Formula & Symmetry & Method & Remark & Density of states within about 0.2 eV of the Fermi level [states/eV per atom] & Spin polarisation near the Fermi level [%] \\
\hline
CdNiSnSe4 & I-4 & r2SCAN+rVV10 & not the ground state; doubtful: the run may have ended in a false, metastable or unconverged electronic or spin state & 0.512 & -99.36 \\